First-principles data

the F-43m InSb host with cadmium incorporated at 3.12% of the indium lattice positions (4.5×10²⁰ cm⁻³) (periodic array of neutral dopants, at the undoped r2SCAN+rVV10 lattice) was studied in r2SCAN (remark: not checked against measurements), where its change in the Fermi level's distance below the VBM on including SOC (rigid bands of the undoped host holding as many holes) equals 0.161 eV.

cubic SrTiO<sub>3</sub> (Pm-3m) with a 4.17% H fraction on the O sublattice (2.1×10²¹ cm⁻³) (periodic array of neutral dopants, at the undoped r2SCAN lattice) was studied in r2SCAN (remark: not checked against measurements), where its change in the Fermi level's height above the CBM on including SOC (rigid bands of the undoped host filled with as many electrons) equals 0.010 eV.

Zn2SnO4 (P4122) with Cl on 3.12% of the O sites (1.5×10²¹ cm⁻³) (periodic array of neutral dopants, site beside 3 Zn and 1 Sn, at the undoped r2SCAN lattice, site symmetry 1) was studied in r2SCAN (remark: not checked against measurements), where its change in the Fermi level's height above the CBM on including SOC (rigid bands of the undoped host filled with as many electrons) equals 0.000 eV.

In<sub>2</sub>O<sub>3</sub>:Cl (Ia-3, [Cl] = 4.8×10²⁰ cm⁻³, 1.04% of O sites) (periodic array of neutral dopants, at the undoped r2SCAN lattice) was studied in r2SCAN (remark: not checked against measurements), where its change in the Fermi level's height above the CBM on including SOC (rigid bands of the undoped host filled with as many electrons) equals -0.001 eV.